Calculated properties

| Compound | Symmetry | Case | Theory | Remark | Result |
|---|---|---|---|---|---|
| ferroelectric orthorhombic HfO₂ | - | lanthanum substituting for hafnium (La_Hf), charge 0, spin 1/2, about C1 symmetry, nucleus: O with 1 O at 2.08 Å, 2 Hf at 2.09 to 2.10 Å and 1 La at 2.32 Å, with the most spin | hybrid DFT (HSE06) | a lower, rearranged state exists; the electron may be partly the host's own | ¹⁷O A_iso -57.9 MHz; A_dip(¹⁷O) (A∥ = A_iso + 2A_dip) -87.1 MHz; C_Q(¹⁷O) -9.04 MHz; quadrupolar asymmetry parameter η_Q 0.40; Voronoi atomic spin population ρ 0.527 electrons; site-projected net spin of s character (PAW sphere) 0.011 electrons |
| monoclinic ZrO₂ | - | titanium-magnesium pair (Ti_Zr–Mg_Zr), charge -1, spin 1/2, about C1 symmetry, nucleus: O with 3 Zr at 2.03 to 2.18 Å, 2.93 Å from the atom with the most spin | r²SCAN on HSE06 geometries | this charge is never the stable one; in a test radical the isotropic part was over 25% off the all-electron value | ¹⁷O A_iso -4.98 MHz; A_dip(¹⁷O) (A∥ = A_iso + 2A_dip) -5.17 MHz |
| theta-Al₂O₃ | C2/m | vacancy-hafnium pair (v_Al–Hf_Al), charge +1, spin 3/2, on the Al site with 4 O at a mean 1.77 Å and the Al site with 4 O at a mean 1.77 Å, about Cs symmetry, nucleus: O with 3 Al at 1.77 to 1.97 Å, 3.81 Å from the atom with the most spin | r²SCAN on HSE06 geometries | the ground state is unsure; in a test radical the isotropic part was over 25% off the all-electron value | ¹⁷O A_iso -18.8 MHz; A_dip(¹⁷O) (A∥ = A_iso + 2A_dip) -12.8 MHz |